## reaction [Pd(C2H8N2)(H2O)2]²⁺ + C2H8N2 ⇌ [Pd(C2H8N2)2]²⁺ + 2 H2O in aqueous solution, ligand, in any protonation state: ethylenediamine
DLPNO-CCSD(T)/CBS//B3LYP-D4 plus ωB97M-V/SMD solvation with no outer waters results
remark: the same calculation in ωB97M-V/SMD missed its lab check; the method's mean absolute error on like measurements is 9.5 log units
log10 of the complex formation constant at 25 °C: 27.0

## orthorhombic hafnium(IV) oxide (HfO2) in Pca21, nearest-neighbor C_O–Y_Hf pair, energetically preferred configuration in each charge state
DD-r2SCAN results
remark: not checked against measurements
lowest eigenvalue of the elastic dipole tensor in charge state +1, with the Fermi level at the VBM (positive for lattice expansion): 8.4 eV
middle eigenvalue of the elastic dipole tensor, charge state +1, E_F at the valence band maximum (positive for lattice expansion): 15.7 eV
largest principal value of the elastic dipole tensor in charge state +1 with the Fermi level at the VBM (positive for lattice expansion): 24.4 eV

## hexagonal molybdenum monophosphide (MoP) in P-6m2, WC-type crystal, [1-100] shear loading on (0001), cell otherwise free to relax
r²SCAN results
true shear stress at a shear strain of 1.4%: 2.45 GPa
true shear stress at a shear strain of 3.5%: 6.07 GPa
true shear stress at a shear strain of 7%: 11.8 GPa
true shear stress at a shear strain of 10.5%: 16.6 GPa
true shear stress at a shear strain of 14%: 20.2 GPa
true shear stress at a shear strain of 17.5%: 21.7 GPa

## interstitial H near the interface of Al2O3 on Al0.25Ga0.75N(0001), 5.0 Å into the Al0.25Ga0.75N from interface 2, the N face, (000-1), of Al0.25Ga0.75N against Al2O3, bonded to 1 N at charge +1, bonded to 2 Al + 1 Ga at charge -1, Fermi level at the VBM of Al0.25Ga0.75N, against H2 molecules
HSE06 results
remark: one site in one model; not checked against measurements
formation energy (q = +1): -1.50 eV
formation energy (q = 0): 2.93 eV
formation energy (q = -1): 4.84 eV

## hexagonal carborundum (SiC) in P63mc, substitutional In on the Si site at the Si-core vacancy-type Frank partial, 4H polytype, b = 1/4[0001], line direction ⟨11-20⟩, fault plane (0001), lowest-energy core found, one defect every 12.3 Å along the line
r²SCAN results
remark: this method missed its lab check in Si; the clean core has a lower form, which was corrected for
binding energy to the dislocation (positive = attractive) for a mid-gap Fermi level, charge state 0 at the core and -1 in the bulk: 2.08 eV
defect–dislocation binding energy for q = +1, positive for attraction: 4.13 eV
defect–dislocation binding energy for q = 0, positive for attraction: 3.16 eV
defect–dislocation binding energy for q = -1, positive for attraction: 1.87 eV

## aqueous equilibrium [Y(SO4)(H2O)7]⁺ + SO4²⁻ ⇌ [Y(SO4)2(H2O)7]⁻, ligand, in any protonation state: sulfate
PBE0-D3(BJ)/SMD//B3LYP-D4 with no outer waters results
remark: the same calculation in ωB97M-V/SMD missed its lab check; the method's mean absolute error on like measurements is 10.0 log units
log10 of the complex formation constant at 25 °C: 5.6

## MgZn3Se4 in P-43m, interstitial F, an ordered alloy
DD-RSH-CAM results
d_NN(F–Mg) at q = +1: 1.90 Å
d_NN(F–Mg) at q = -1: 1.94 Å

## reaction 3 W(s) + AlH3(N(CH3)3)(g) → AlN(s) + 3 WC(s) + 6 H2(g)
optB88-vdW//rev-vdW-DF2 results
remark: this method missed its lab check, putting depositions too far uphill
ΔE_rxn (electronic): -3.17 eV
reaction free energy at 200 °C with each gas at 1 bar: -6.72 eV
reaction free energy at 300 °C with each gas at 1 bar: -7.24 eV
reaction free energy at 400 °C with each gas at 1 bar: -7.77 eV

## silylated SiO2 (α-cristobalite, (101) face) with 2.4 –OSi(CH₃)₃ and 2.4 residual OH per nm², Cl atom (bonded to In; one of 3 alike) of intact adsorbed InCl3, coverage 0.61 × 10¹⁴ cm⁻²
PBEsol ΔSCF on r2SCAN+rVV10 geometries results
remark: its lab check passed, but had no case like this; one of several forms of this termination
binding energy E_b of the chlorine 2p3/2 level with respect to the vacuum level of the surface without adsorbates (calibrated to one measured line): 203.99 eV

## palladium cluster (n = 6) on a bare TaC(100) substrate, lowest-energy structure lying parallel to the surface
r2SCAN+rVV10 results
minimum Pd-Pd interatomic distance in the cluster: 2.80 Å
distance to the nearest surface C atom: 2.01 Å
Q_Bader of the cluster: -1.51 e
Hirshfeld-partitioned net spin moment on the supported cluster: 0.0 μ_B
adhesion energy of the cluster to the support, without cluster relaxation energy (positive = attractive): 16.44 eV

## Ge(100)-(2×1) slab with one OH at the same end of every dimer in a row and one H at the opposite end, surface Ge atom (bonded to H and 2 Ge, and to N of the adsorbate; 1.7 Å below the adsorbate-free surface's top heavy atom) beside reacted NF3 (split into F2N (on Ge) and F (on Ge)), coverage 0.78 × 10¹⁴ cm⁻²
PBEsol ΔSCF on r2SCAN+rVV10 geometries results
remark: a 3p hole stands in for the 3d one; other products may be lower
binding energy E_b of the germanium 3d5/2 level with respect to the vacuum level of the surface without adsorbates (calibrated to one measured line): 34.59 eV
ΔE_B(Ge 3d5/2) relative to the substrate line: 0.72 eV

## amorphous In-Ga-O with In:Ga = 1:5, Ga atom (bonded to 5 O; 3.71 Å from the defect) at an O vacancy holding one H (charge +1; as H on metal; the missing O was bonded to 3 Ga; nearest metals Ga at 2.0 Å, Ga at 2.1 Å, Ga at 2.2 Å, In at 3.5 Å and In at 3.7 Å)
r²SCAN results
remark: not checked against measurements; a learned potential made the glass; without the cell's charged background, about 0.2 eV higher per unit of positive charge; with the core hole its sign may differ
Ga 1s BE shift (initial state only) vs. mean Ga BE of the defect-free film: -0.35 eV
initial-state gallium 1s core-electron binding energy minus that of the same atom without the defect: -0.03 eV

## TiF4 on Al-terminated Al3Ti(110) with 17.1 preadsorbed Al atoms per nm², in-plane cell area 1.4 nm²
r2SCAN+rVV10//rev-vdW-DF2 results
remark: the same calculation in rev-vdW-DF2 missed its lab check on clean surfaces
ΔE_ads (negative for stable adsorption): -0.76 eV

## bare GaN(10-10), surface Ga atom (bonded to 3 N, and to C of the adsorbate; level with the adsorbate-free surface's top heavy atom; one of 2 alike) beside intact adsorbed MgCp2, coverage 1.01 per nm²
r2SCAN ΔSCF on r2SCAN+rVV10 geometries results
remark: its lab check passed, but had no case like this; partly dissociated, with a bond stretched by over 18%
ΔE_B(Ga 2p3/2) relative to the substrate line: 0.16 eV
initial-state contribution to the substrate-referenced gallium 2p3/2 binding-energy shift: 0.24 eV
final-state component of the Ga 2p3/2 CLS (referenced to the substrate line): -0.08 eV

## amorphous In-Zn-O with In:Zn = 1:2, O atom (bonded to 1 In and 2 Zn; to 2 In and 2 Zn without the defect; 3.00 Å from the defect) at an O vacancy holding one H (charge -1; as H on metal; the missing O was bonded to 4 Zn; nearest metals Zn at 1.7 Å, Zn at 1.7 Å, Zn at 1.9 Å, Zn at 2.3 Å and Zn at 3.2 Å)
HSE06 on r2SCAN geometries results
remark: such values missed their lab check; a learned potential made the glass; it may ionize in a larger cell; metals trap two of the electrons, and in HSE06 such forms are almost never as stable as charge +1
¹⁷O QCC (C_Q): -2.67 MHz

## oxygen vacancy with 2 incorporated hydrogen atoms near the interface of amorphous HfO2 on amorphous Al2O3, at a depth of 0.1 Å in amorphous Al2O3 from interface 1
HSE06 results
remark: one site in one model; this method missed its lab check
a_iso (177Hf, atom with the most spin, q = +1): 108.7 MHz

## β-gallium sesquioxide, Rh_Ga defect, on Ga bonded to 6 O at 2.00 Å on average, magnetization 2 μB per cell at charge +2 and 1 μB per cell at charge +1
HISS results
ΔQ in the one-dimensional configuration coordinate diagram (+2/+1): 1.60 amu^½ Å
peak atomic displacement for the +2/+1 charge-state pair: 0.09 Å

## amorphous Ga-Zn oxide (Ga:Zn = 2:1), O atom (bonded to 3 Ga; 2.82 Å from the defect) at an O vacancy holding one H (charge -1; as H on metal; the missing O was bonded to 2 Ga and 1 Zn; nearest metals Ga at 1.6 Å, Zn at 1.8 Å, Ga at 3.1 Å, Zn at 3.4 Å and Ga at 3.5 Å)
r²SCAN results
remark: not checked against measurements; a learned potential made the glass; metals trap two of the electrons; without the cell's charged background, about 0.2 eV higher per unit of positive charge; with the core hole its sign may differ
O 1s BE shift (initial state only) vs. mean O BE of the defect-free film: -0.13 eV
initial-state oxygen 1s core-electron binding energy minus that of the same atom without the defect: 0.04 eV

## amorphous Ga-Zn-O with Ga:Zn = 1:1, O atom (bonded to 3 Ga; 2.84 Å from the defect) at interstitial H (charge -1; as a hydroxyl; nearest metals Zn at 2.4 Å, Ga at 2.5 Å, Ga at 2.6 Å, Zn at 2.6 Å and Ga at 2.9 Å)
LAK on r2SCAN geometries results
remark: such values missed their lab check; a learned potential made the glass; metals trap two of the electrons
¹⁷O QCC (C_Q): 5.64 MHz

## uncovered, distorted (100) face of TaN in its cubic phase, surface Ta atom (bonded to 5 N, and to F of the adsorbate; 0.5 Å below the adsorbate-free surface's top heavy atom) beside reacted CF (split into C (on N and Ta) and F (on Ta)), coverage 0.65 × 10¹⁴ cm⁻²
RPBE ΔSCF on r2SCAN+rVV10 geometries results
remark: its lab check passed, but had no case like this; the thin slab distorts; the surface is metastable, as it has a lower form; the slab is probably too thin, so it may be 0.4 eV off; other products may be lower
ΔE_B(Ta 4f7/2) relative to the substrate line: 0.28 eV

## GaAs (F-43m) with Sb on 6.25% of the As sites (1.4×10²¹ cm⁻³), periodic array of neutral dopants, at the undoped r2SCAN lattice, no spin-orbit coupling
TASK on r2SCAN geometries results
remark: not checked against measurements
ΔE_VBM (doped minus undoped, host cores aligned): 0.099 eV
retained spectral weight at the valence band maximum (VBM): 97 %
Sb character of the VBM: 10 %
CBM shift upon doping, with host-core alignment: 0.093 eV
Bloch character retained by the conduction band edge: 94 %
proportion of the CBM wavefunction residing on Sb: 1.7 %

## gas-phase reaction Mo(N(CH3)2)4 + cyclo[NHSiH2NHSiH2] → Mo(NHSiH2NHSiH2N(CH3)2)(N(CH3)2)3, second reactant: a molecular model of a silazane ring of two Si; surface modeled: silicon nitride
transition-state theory with Eckart tunneling on ωB97M-V//ωB97X-D3(BJ) results
remark: not checked against measurements; a structure keeps a stray imaginary mode; part of the path wasn't followed, so the barrier may be higher; one step's saddle wasn't found in DFT; overstated, as the saddle lies below the reactants
decadic logarithm of the reaction rate constant in cm³ per molecule per second at 100 °C in the high-pressure limit: -15.9
decadic logarithm of the reaction rate constant in cm³ per molecule per second at 200 °C in the high-pressure limit: -15.9
decadic logarithm of the reaction rate constant in cm³ per molecule per second at 300 °C in the high-pressure limit: -15.8
decadic logarithm of the reaction rate constant in cm³ per molecule per second at 400 °C in the high-pressure limit: -15.7

## regular Si-Si bond with added S near the interface of SiO2 on Si0.75Ge0.25(001) strained to Si, Si0.75Ge0.25 side of interface 1, d = 1.6 Å
HISS results
remark: one site in one model; not checked against measurements
passivation reaction energy (negative if exothermic) exchanging atoms with orthorhombic S8 (Fermi level at mid-gap of Si0.75Ge0.25): -0.78 eV
passivation reaction energy (negative if exothermic) from H2S, releasing H2 (Fermi level at mid-gap of Si0.75Ge0.25): -0.28 eV

## baddeleyite (zirconium(IV) oxide), Os_Zr defect, charge +2, spin 1, about C1 symmetry, nucleus: Os with 7 O at 1.88 to 2.10 Å, part of the defect and with the most spin
PBEsol on HSE06 geometries results
remark: transition-metal guests' couplings missed their lab check; the orbital term is left out, and may be large; the isotropic part lacks core polarization
Os-189 anisotropic HFCC b (A∥ = a + 2b): 21.7 MHz